DFT results

r²SCAN predicts that Ga$_{2}$AgNi$_{2}$ (P4/mbm) has a mean imaginary part of the interband dielectric function from 800 to 2500 nm of 19.
r²SCAN predicts that PtRhRu (I4mm) has a mean imaginary part of the interband dielectric function from 800 to 2500 nm of 101.
r²SCAN predicts that Al$_{2}$ScY (P4/mmm) has a mean imaginary part of the interband dielectric function from 800 to 2500 nm of 21.
r²SCAN predicts that Rh$_{3}$CrTi$_{4}$ (P4/mmm) has a mean imaginary part of the interband dielectric function from 800 to 2500 nm of 39.
r²SCAN predicts that Zr2PtSi (Amm2) has a mean imaginary part of the interband dielectric function from 800 to 2500 nm of 32.
r²SCAN predicts that TaZrC$_{2}$ (R$\bar{3}$m) has a mean imaginary part of the interband dielectric function from 800 to 2500 nm of 14.
r²SCAN predicts that Al$_{2}$Cu$_{2}$PdIrTi$_{2}$ (P$\bar{4}$m2) has a mean imaginary part of the interband dielectric function from 800 to 2500 nm of 23.
r²SCAN gives Zr9Mo4O3 (P63/mmc) a mean imaginary part of the interband dielectric function from 800 to 2500 nm of 45.